Computed values

amorphous In-Ga-Zn oxide (In:Ga:Zn = 3:2:1), O atom (of a hydroxyl; neighbours Zn at 2.20 Å (which has 4 O), In at 2.24 Å (6 O), In at 2.26 Å (5 O); H at 0.968 Å; 0.97 Å from the defect) at interstitial H (charge -1; as a hydroxyl; nearest metals In at 2.6 Å, Zn at 2.6 Å, In at 2.7 Å, Ga at 2.8 Å and Ga at 3.0 Å); r2SCAN ΔSCF (remark: a learned potential made the glass; it may ionize in a larger cell; metals trap two of the electrons, and in HSE06 such forms are almost never as stable as charge +1; without the cell's charged background, about 0.2 eV higher per unit of positive charge); O 1s core-level binding energy shift relative to the O average in the defect-free film: 1.44 eV
Al3Sc (Pm-3m), L12 structure, under a constant hydrostatic pressure of 8 GPa, in tension along [100], other stresses relaxed, stress and strain counted from the hydrostatic state; r²SCAN; lateral strain ε_lat parallel to [010] at 15% axial extension: -2.5 %
NH2/NH-terminated a-Si3N4 (4.3 NH2 nm⁻², 4.3 NH nm⁻²), etch step (*N)SiF3 + HF(g) + H2O(g) → *NH + H2O(g) + SiF4(g) (HF breaking the last Si-N back bond, with H2O as the proton's relay; once the site has reacted with 2 HF), at the silicon atom originally bound to fluorine at 1.58, 1.58 and 1.58 Å and to nitrogen at 1.67 Å, with the 1.67 Å bond being cleaved, 1.16 nm² slab model; r2SCAN+rVV10 (remark: one patch of a glass that a learned potential made; one site of one small amorphous model; the surface is metastable, as it has a lower form); change in zero-point energy from the separated reactants to the transition state: 0.12 eV
isolated Mn_ad on Rh(111) (biaxial tension, ε = 3%); RPBE (remark: the same calculation in r2SCAN+rVV10 missed its lab check on metal adatoms); atomic adsorption energy with respect to the isolated atom (negative means binding): -3.132 eV
Al(C2H5)3Cl(a) → Al(C2H5)2Cl(a) + C2H5(a) at the Al-terminated Ni2Al3(10-11) surface; harmonic transition-state theory on rev-vdW-DF2 (remark: this method missed its lab check on barriers); base-10 logarithm of the forward reaction rate constant in s⁻¹ at 200 °C: 9.1; base-10 logarithm of the forward reaction rate constant in s⁻¹ at 300 °C: 9.8; base-10 logarithm of the forward reaction rate constant in s⁻¹ at 400 °C: 10.3; base-10 logarithm of the per-site reverse rate constant in s⁻¹ at 300 °C and unit coverages: 2.5
gaseous Te(SiMe3), name: (trimethylsilyl)tellurium; G0W0@ωB97X-D3(BJ)//ωB97X-D3(BJ) (remark: not checked against measurements); BE of occupied level 7 (levels counted from the highest, degeneracies grouped): 13.8 eV; BE of occupied level 8 (levels counted from the highest, degeneracies grouped): 14.1 eV; BE of occupied level 9 (levels counted from the highest, degeneracies grouped): 14.6 eV; BE of occupied level 10 (levels counted from the highest, degeneracies grouped): 15.5 eV; BE of occupied level 11 (levels counted from the highest, degeneracies grouped): 18.3 eV; BE of occupied level 12 (levels counted from the highest, degeneracies grouped): 19.2 eV
Ir(111) + 8.8 F nm⁻² (terrace), etch step *IrF5 + *F → IrF6(g) (the Ir is an adatom, and takes F from the terrace), 1.02 nm² surface cell; rev-vdW-DF2//r2SCAN+rVV10 (remark: not checked against measurements); energy change to the adsorbed product in its lowest-energy binding mode found: 0.57 eV
reaction of TiI4(g) with 2 SiHCl3(g) and 4 H2(g) to give TiSi2(s), 6 HCl(g) and 4 HI(g); optB88-vdW//rev-vdW-DF2 (remark: this method missed its lab check, putting depositions too far uphill); electronic energy change of the reaction, ΔE: 8.04 eV; free energy change of the reaction at 200 °C, 1 bar of each gas: 5.90 eV; free energy change of the reaction at 300 °C, 1 bar of each gas: 5.49 eV; free energy change of the reaction at 400 °C, 1 bar of each gas: 5.07 eV
O interstitial near the amorphous Al2O3/amorphous In3GaZn2O8 interface, 5.6 Å past interface 1 into the amorphous Al2O3, for q = 0 bound to 1 Al + 1 O, for q = -2 bound to 3 Al, E_F at the a-In3GaZn2O8 valence-band edge, reference O2 molecules; HISS (remark: one site in one model; the defect moves or rebonds away from this site; its depth differs with its charge; not checked against measurements); formation energy for a defect charge of -1: 3.71 eV
(001) CuCl2 surface, reaction Cu(tfac)* + Cl* → Cu vacancy + CuCl(tfac)(g) (tfac = trifluoroacetylacetonate) at a top Cu atom (originally bonded to 4 Cl), 1.67 nm² surface cell; rev-vdW-DF2//r2SCAN+rVV10 (remark: not checked against measurements; a lower magnetic state may exist; its electronic state is in doubt); desorption energy (E_des) of the etch product: 1.43 eV
the reaction Hf(NH)Cl3* + H* → Hf(NH)Cl2* + HCl* on Hf/N-terminated HfN(100); harmonic transition-state theory on optB88-vdW//rev-vdW-DF2 (remark: the same calculation in rev-vdW-DF2 missed its lab check on barriers; freeing the products takes more than this barrier; the path's real top is probably higher; only an estimate, as no saddle converged; a reactant or product has no intact minimum); log10 of the forward rate coefficient in s⁻¹ per surface site at 200 °C, for unit coverages of the reactants: -20.3; log10 of the forward rate coefficient in s⁻¹ per surface site at 300 °C, for unit coverages of the reactants: -14.3; log10 of the forward rate coefficient in s⁻¹ per surface site at 400 °C, for unit coverages of the reactants: -10.0
amorphous In-Ga-Zn oxide (In:Ga:Zn = 1:4:1), Ga atom (bonded to 4 O; 3.93 Å from the defect) at an O vacancy holding two H (charge 0; as two H on metals; the missing O was bonded to 3 Ga and 1 Zn; nearest metals Ga at 1.7 Å, Ga at 2.0 Å, Ga at 2.4 Å, Zn at 2.7 Å and Ga at 3.5 Å); LAK on r2SCAN geometries (remark: such values missed their lab check; a learned potential made the glass); C_Q (e²qQ/h) of ⁷¹Ga: -13.8 MHz
alpha-AlF3 (01-12), 6-fold coordinated site, ligand transfer F* + AlH(CH3)2 → H* + AlF(CH3)2, which hands H to a top Al atom (originally bonded to 6 F), 1.92 nm² surface cell; r2SCAN+rVV10 (remark: not checked against measurements); E_ads before reaction (negative = bound): -2.55 eV; energy change of reaction, separated reactants to products after desorption: 0.02 eV; reaction energy with products still adsorbed, relative to the separated reactants: -2.87 eV; energy change on desorption of the gaseous product: 2.89 eV
the aqueous cleavage of the Ga-O bond of Ga(OH)2(H2O)-OZn(OH)(H2O)2 (a cluster model of an oxide of In, Ga, Zn or Sn, such as IGZO or ITO) by H3PO4, 3 further explicit waters, etchant at 1 mol/L, an alternative to the lowest path found, a path on which the metal first binds the new group; PBE0-D3(BJ)/SMD//B3LYP-D4 (remark: this method missed its lab check; the metal has fewer neighbors than in many solids, so may react far more easily than its film; the metal may hold too few waters; ωB97M-V's barriers on metals are below measured ones; forms with a further bridge, which can be much lower, were left out); Gibbs free energy barrier at 25 °C (largest rise from the reactants or any preceding minimum): 49.3 kJ mol⁻¹
gas-phase ion-pair formation e⁻ + WCl5(SMe) → WCl5⁻ + SMe⁺ (rearranged) + e⁻; B2GP-PLYP-D3(BJ)//ωB97X-D3(BJ) (remark: not checked against measurements); 0 K thermochemical limit for the reaction: 6.41 eV
Ru(0001) + 1/4 ML O (hcp hollows, 2×2), band of the antisymmetric W-F stretch of F bonded to Ru and W (one mode per cell) at the reacting site after the step WF6 → WF5* + F*, cell area 1.0 nm²; GGA-PBEsol (remark: the product may have lower forms); mean length of the bonds involved in the stretch: 1.972 Å